hexagonal close-packed Os, at 2.5 GPa
functional: PBEsol
DOS within ~0.2 eV of E_F: 0.577 states/eV per atom
⟨v_F⟩: 8.117 10⁵ m/s

monoclinic Mo2NbSe4 [#12], ε_[001] = +3%, uniaxial
functional: r²SCAN
DOS within ~0.2 eV of E_F: 0.458 states/eV per atom

CaF2-type CoSi2
functional: PBEsol
DOS within ~0.2 eV of E_F: 0.343 states/eV per atom
⟨v_F⟩: 7.425 10⁵ m/s

TiMoS4 [P-6m2], +1.5% biaxial strain in the (0001) plane
functional: LDA
remark: doubtful
DOS within ~0.2 eV of E_F: 0.262 states/eV per atom

D023 Al3Ti
functional: LDA (VWN)
DOS within ~0.2 eV of E_F: 0.352 states/eV per atom

tetragonal CrF2 [#136]
functional: PBEsol
remark: not the ground state
DOS within ~0.2 eV of E_F: 0.536 states/eV per atom
highest spin moment of any atom: 3.450 μB
measured: CrF2 (distorted rutile, P21/c): ordered moment = 4 μB (for Cr)

monoclinic ordered TiSi0.5Ge0.5 [#12], (001) plane strained biaxially by -1.2%
functional: PBE+SOC
DOS within ~0.2 eV of E_F: 0.528 states/eV per atom

monoclinic CaCo4Si4Zr [#12]
functional: PBEsol
remark: doubtful: the average over energy may be far from the value at the Fermi level itself, and can even change the other way
DOS within ~0.2 eV of E_F: 0.548 states/eV per atom

orthorhombic CCd3Se [#47]
functional: PBE
DOS within ~0.2 eV of E_F: 0.113 states/eV per atom

orthorhombic NbO4V [#65]
functional: LDA
DOS within ~0.2 eV of E_F: 0.621 states/eV per atom
degree of spin polarisation around E_F: 83.65 %
highest spin moment of any atom: 1.533 μB

hexagonal In7Li [#187], lattice fixed to that of LiMg7
functional: PBEsol
DOS within ~0.2 eV of E_F: 0.398 states/eV per atom

rhombohedral ordered BiTe0.25Se0.75 [#166], (0001) plane strained biaxially by -1%
functional: LDA
DOS within ~0.2 eV of E_F: 0.553 states/eV per atom
energy difference ΔE with respect to the unstrained lattice: 1.600 meV per atom
mean in-plane normal stress in the tension-positive convention: -0.794 GPa